Calculated properties

rock-salt AlN co-doped with 16.7 at.% Ca and 16.7 at.% Ge (cation basis), stress-free, one quasi-random Al32Ca8Ge8N48 cell by r2SCAN+rVV10 -> mean Bader charge of Al 2.51 e, mean Bader charge of Ge 2.04 e, mean Bader charge of Ca 1.41 e, mean Bader charge of N -2.25 e
amorphous oxide of In and Ga in the atomic ratio 1:5, O atom (of a hydroxyl; neighbours Ga at 1.89 Å (which has 4 O), Ga at 2.03 Å (6 O); H at 0.974 Å; 0.97 Å from the defect) at interstitial H (charge +1; as a hydroxyl; nearest metals Ga at 2.3 Å, Ga at 2.5 Å, Ga at 2.5 Å, Ga at 2.7 Å and Ga at 3.2 Å), 1 eV broadening, energy scale calibrated to ZnO's measured peak by LAK with a full core hole on r2SCAN geometries (remark: not checked against measurements; a learned potential made the glass) -> peak cross-section of the O K-edge absorption (1st of 3 peaks) 1.51 Mb, peak cross-section of the O K-edge absorption (2nd of 3 peaks) 1.00 Mb, peak cross-section of the O K-edge absorption (3rd of 3 peaks) 0.57 Mb
gas-phase dissociative ionization e⁻ + SiCl3(hfac) → SiCl2(hfac)⁺ + Cl + 2 e⁻, hfac: hexafluoroacetylacetonato by PBE0-D3(BJ)//ωB97X-D3(BJ) (remark: not checked against measurements) -> thermochemical threshold energy at 0 K 10.02 eV
BH3 adsorbed on Ir(111) precovered with 1.9 acac per nm², 1.61 nm² cell, acac: acetylacetonate by r2SCAN+rVV10//rev-vdW-DF2 (remark: the same calculation in rev-vdW-DF2 missed its lab check on clean surfaces) -> adsorption energy (negative if bound) -3.09 eV
amorphous 1:2:1 indium-gallium-zinc oxide, In atom (bonded to 6 O; to 5 O without the defect; 3.80 Å from the defect) at interstitial H (charge -1; as a hydroxyl; nearest metals Zn at 2.3 Å, Zn at 2.4 Å, Zn at 2.6 Å, Ga at 2.8 Å and Ga at 3.5 Å) by LAK on r2SCAN geometries (remark: such values missed their lab check, which had only other elements; a learned potential made the glass; metals trap two of the electrons, and in HSE06 such forms are almost never as stable as charge +1; includes a lasting rearrangement of the glass; the sign means little, as η is near 1) -> quadrupole coupling C_Q of ¹¹⁵In 190 MHz
amorphous In-Ga oxide (In:Ga = 1:2), O atom (bonded to 3 Ga; 3.89 Å from the defect) at an O vacancy with one H 3.6 Å away (charge -1; as H on metal; the missing O was bonded to 1 In and 2 Ga; the metals nearest to the vacant site are In at 1.5 Å, Ga at 1.7 Å, In at 2.5 Å, Ga at 3.0 Å and Ga at 3.3 Å) by LAK on r2SCAN geometries (remark: such values missed their lab check; a learned potential made the glass; metals trap two of the electrons, and in HSE06 such forms are almost never as stable as charge +1) -> quadrupole coupling C_Q of ¹⁷O 5.56 MHz
amorphous oxide of In and Zn in the atomic ratio 1:2, In atom (bonded to 4 O; to 5 O without the defect; 2.64 Å from the defect) at an O vacancy (charge +2; the missing O was bonded to 2 In and 2 Zn; nearest metals Zn at 2.2 Å, In at 2.5 Å, Zn at 2.6 Å, In at 2.6 Å and Zn at 3.3 Å) by r2SCAN (remark: not checked against measurements; a learned potential made the glass; without the cell's charged background, about 0.2 eV higher per unit of positive charge; with the core hole its sign may differ) -> initial-state In 1s binding-energy shift (relative to its element's mean in the defect-free film) 0.13 eV, initial-state In 1s binding-energy shift (relative to the same atom without the defect) 0.35 eV
fluorinated bixbyite In2O3(111), with 10.1 F per nm², etch step HCl(g) → Cl (on 1 In) + H (on 1 O) (HCl splitting its H-Cl bond, starting over In and O), 1.78 nm² cell by HSE06-D3(BJ)//r2SCAN+rVV10 (remark: not checked against measurements; the surface has many forms, and lower ones may exist) -> adsorption energy before reaction (negative if bound) -0.32 eV, reaction energy (from the separated reactants to the product) -0.89 eV
(101)-oriented alpha-cristobalite SiO2 with 4.9 Q3 Si-OH surface sites per nm², band of the O-H stretch of weakly hydrogen-bonded OH bonded to Si (one mode per cell) at the reacting site before the step Hf-O-H* + SiMe3(NMe2) → Hf-O-SiMe3* + HNMe2 (earlier: HfCl4 binds at O-H and loses Cl as HCl, then H2O replaces the grafted group's Cl with OH, releasing HCl (three times)), 1.6 nm² cell by rev-vdW-DF2 -> mean length of the stretching bonds 0.981 Å
V_O + Cl near the Al2O3/In0.5Ga0.5As(001) interface with cation termination, 0.1 Å into the In0.5Ga0.5As from interface 1, the upper cation-terminated (001) face of In0.5Ga0.5As against Al2O3 by HSE06 (remark: one site in one model; includes a wider rearrangement of the stack; not checked against measurements) -> passivation reaction energy (negative if exothermic) exchanging atoms with Cl2 molecules (Fermi level at mid-gap of In0.5Ga0.5As) -1.26 eV, passivation reaction energy (negative if exothermic) from HCl, releasing 1/2 H2 (Fermi level at mid-gap of In0.5Ga0.5As) -0.28 eV
reaction Hdmap* → dmap* + H* on Al-terminated NiAl(100), Hdmap: 1-dimethylamino-2-propanol, dmap: 1-dimethylamino-2-propoxide by harmonic transition-state theory on RPBE//rev-vdW-DF2 -> log10 of the forward rate constant in s⁻¹ (200 °C) 12.0, log10 of the forward rate constant in s⁻¹ (300 °C) 12.1, log10 of the forward rate constant in s⁻¹ (400 °C) 12.2, log10 of the backward rate constant in s⁻¹ (300 °C, per site at unit coverages) -1.3, log10 of the reaction probability per collision from the gas (300 °C) -4.2
orthorhombic zirconium disilicide in Cmcm, one Cl atom captured by the Zr monovacancy, Cl next to 3 Zr and 7 Si, host Si displaced off the lattice sites by r2SCAN -> shortest Cl-Zr distance 2.70 Å, shortest Cl-Si distance 2.75 Å, distance of Cl from the nearest ideal Si site (a vacated one) 0.22 Å, distance of Cl from the nearest vacated Zr site 3.0 Å
amorphous oxide of In and Zn in the atomic ratio 5:1, In atom (bonded to 6 O at 2.12 to 2.32 Å), defect-free, quenched sample 5 by HSE06 on r2SCAN geometries (remark: such values missed their lab check, which had only other elements; a learned potential made the glass) -> quadrupole coupling C_Q of ¹¹⁵In -152 MHz
amorphous 3:1:1 indium-gallium-zinc oxide, O atom (bonded to 3 In and 1 Zn; 3.04 Å from the defect) at interstitial H (charge -1; as a hydroxyl; nearest metals Zn at 2.3 Å, In at 2.5 Å, Zn at 2.5 Å, In at 2.7 Å and In at 3.0 Å) by r2SCAN (remark: such values missed their lab check; a learned potential made the glass; metals trap two of the electrons, and in HSE06 such forms are almost never as stable as charge +1) -> quadrupole coupling C_Q of ¹⁷O 1.32 MHz, field-gradient asymmetry η 0.50
Si-H bond oxidation by HO2⁻ in water (Si cluster model SiH(SiH3)2-H), 4 further explicit waters, etchant at 1 mol/L, multistep oxidation by DLPNO-CCSD(T)/CBS//B3LYP-D4 plus ωB97M-V/SMD solvation (remark: this method missed its lab check; the change with temperature is unreliable) -> log10 of the Eyring rate per bond in s⁻¹ (80 °C, 1 mol/L of etchant) 1.0
gaseous EtCHO, name: propanal by binary-encounter-Bethe (BEB) theory on G0W0 levels//ωB97X-D3(BJ) (remark: not checked against measurements) -> total electron-impact ionization cross section at 100 eV 9.30 Å², total electron-impact ionization cross section at 200 eV 7.57 Å², total electron-impact ionization cross section at 500 eV 4.53 Å², total electron-impact ionization cross section at 1000 eV 2.77 Å²
amorphous oxide of Ga and Zn in the atomic ratio 1:1, Ga atom (with a share of the trapped electrons; neighbours O at 1.89, 1.89 and 1.95 Å; nearest metal Ga at 2.64 Å; 1.67 Å from the defect) at an O vacancy (charge 0; the missing O was bonded to 3 Ga; nearest metals Ga at 1.6 Å, Ga at 1.7 Å, Ga at 2.4 Å, Zn at 3.0 Å and Zn at 3.4 Å) by HSE06 ΔSCF on r2SCAN geometries (remark: not checked against measurements; a learned potential made the glass) -> core-level Ga 2p binding-energy shift (relative to its element's mean in the defect-free film) -0.26 eV
Al in Fm-3m, free-standing 0.69 nm thick (111) film, 3 atomic layers, with 7.3 O atoms/nm² adsorbed in an ordered layer on the top face, 300 K, current along [1-21] by RPBE on rescaled r2SCAN geometries (remark: not checked against measurements) -> ratio to the clean film's ballistic conductance (along the same crystal direction) 0.541
cubic cobalt monosilicide in P2_13, interstitial S atom (S(i)), another low site, S next to 3 Co and 2 Si, host Co displaced off the lattice sites, 0.85 Å from the nearest ideal Co site by r2SCAN+rVV10 on rescaled r2SCAN geometries (remark: not checked against measurements; the small cell strains the interstitial, raising its energy) -> relative energy (above r2SCAN's most stable site, which has S next to 3 Co and 2 Si, host Si displaced off the lattice sites; without zero-point energy) 0.15 eV
interstitial O near the a-HfO2/a-InGa3Zn2O8 interface, 3.1 Å into the amorphous HfO2 from interface 1, bonded to 1 Hf + 2 O at charge +2, bonded to 4 Hf at charge -2 by HSE06 (remark: one site in one model; the defect moves or rebonds away from this site; its depth differs with its charge; this method missed its lab check; includes rebonding) -> mass-weighted displacement ΔQ between the charge states (+2/+1) 17.5 amu^½ Å
amorphous Ga-Zn oxide (Ga:Zn = 2:1), O atom (bonded to 3 Ga and 1 Zn; to 3 Ga without the defect; 2.61 Å from the defect) at interstitial H (charge -1; as a hydroxyl; nearest metals Ga at 2.4 Å, Zn at 2.7 Å, Ga at 2.8 Å, Ga at 3.0 Å and Ga at 3.0 Å) by r2SCAN (remark: such values missed their lab check; a learned potential made the glass; metals trap two of the electrons) -> quadrupole coupling C_Q of ¹⁷O 1.16 MHz, field-gradient asymmetry η 0.82
lone F ad-atom on Pd(100) by RPBE (remark: not checked against measurements; the slab's magnetism may be an artefact) -> adsorption energy from the free atom (negative if bound) -3.151 eV
trigonal Pt2Al3 in P-3m1, unsupported nanowire of diameter 1.03 nm with its axis along [10-10], made, 38 atoms per repeat, as Al22Pt16 by PBEsol + non-self-consistent spin-orbit coupling on rescaled r2SCAN geometries -> density of states at the Fermi level 0.401 states/(eV atom)
gas-phase oxidative addition CuCp + H2O → CuHCp(OH) by ωB97X-D3(BJ) -> Hirshfeld charge on the Cu in the product 0.52 e
AlAs (F-43m) with Ge on 3.12% of the Al sites (6.8×10²⁰ cm⁻³), periodic array of neutral dopants, at the undoped r2SCAN lattice, no spin-orbit coupling by HSE06 on r2SCAN geometries (remark: not checked against measurements) -> share of the conduction band edge on Ge 3.7 %, spin splitting of the conduction band edge (minority minus majority) 0.029 eV
aqueous [Al(C3H2O4)2(H2O)2]⁻ + C3H2O4²⁻ ⇌ [Al(C3H2O4)3]³⁻ + 2 H2O, ligand, in any protonation state: malonate by ωB97M-V/SMD//B3LYP-D4 with 12 explicit outer waters (remark: this method missed its lab check; the method's mean absolute error on like measurements is 2.5 log units) -> log10 of the binding constant at 25 °C -1.8, standard Gibbs energy of reaction at 25 °C 10.1 kJ/mol
gaseous SiMe2(NEtMe), name: (ethylmethylamido)dimethylsilicon by binary-encounter-Bethe (BEB) theory on G0W0 levels//ωB97X-D3(BJ) (remark: not checked against measurements) -> electron energy at the peak of the ionization cross section 70 eV
Si_Al near the a-Al2O3/a-InGaZn4O7 interface, 5.2 Å into the amorphous Al2O3 from interface 1, at a site bonded to 4 O, Fermi level at the VBM of amorphous InGaZn4O7, against Si and fcc Al by HISS (remark: one site in one model; a hybrid's energy for a metal is a doubtful reference; not checked against measurements) -> formation energy (charge +1) -1.89 eV
InGaZnO4 (amorphous), In atom (with a share of the trapped electrons; neighbours O at 2.16, 2.24, 2.25 and 2.54 Å; nearest metal In at 2.90 Å; 1.76 Å from the defect) at an O vacancy holding one H (charge -1; as H on metal; the missing O was bonded to 2 In and 1 Zn; nearest metals In at 1.8 Å, In at 1.9 Å, Zn at 2.2 Å, Ga at 2.8 Å and Ga at 3.0 Å) by LAK on r2SCAN geometries (remark: such values missed their lab check, which had only other elements; a learned potential made the glass; the structure isn't a minimum in HSE06; it may ionize in a larger cell; metals trap two of the electrons, and in HSE06 such forms are almost never as stable as charge +1) -> quadrupole coupling C_Q of ¹¹⁵In 208 MHz, field-gradient asymmetry η 0.52
zinc-blende GaAs in F-43m, Zn on Ga's site next to a vacancy of Ga, net spin 2 μB at charge 0 and 1 μB at charge -1 by DD-r2SCAN (remark: the same atoms are lower as another defect; it has rearranged away from the named sites; one vibration describes it poorly; from an extrapolated curve; such barriers missed their lab check, and real ones can be far lower) -> Marcus capture barrier (electron capture at charge 0) 0.05 eV, classical capture barrier from the configuration-coordinate curves (hole capture at charge -1) 0.00 eV, Marcus capture barrier (hole capture at charge -1) 0.00 eV
bilayer of SnSSe (Se-Sn-S from the bottom) on GaSe sliding from AbbA BcA to AbbA CaB stacking, sites lettered from the bottom, anions in capitals, strained to a common lattice by HSE06-D3(BJ) on r2SCAN+rVV10 geometries (remark: not checked against measurements) -> change in the electrostatic potential step (vacuum above minus below) 39.2 mV, switchable 2D polarization (half the magnitude of the change in the vertical dipole per area) 0.173 pC/m
clean monoclinic ZrO2(-111) surface, surface Zr atom (bonded to 6 O, and to F of the adsorbate; 1.1 Å below the adsorbate-free surface's top heavy atom; one of 3 alike) beside intact adsorbed WF6, coverage 0.75 per nm² by HSE06 ΔSCF on r2SCAN+rVV10 geometries (remark: its lab check passed, but had no case like this; its calibration, in a metal, may not carry over; at best metastable, as a reacted form is lower; less sure for a transition metal in a compound) -> core-level Zr 3d5/2 binding energy (from the vacuum level of the adsorbate-free surface, calibrated to one measured line) 187.01 eV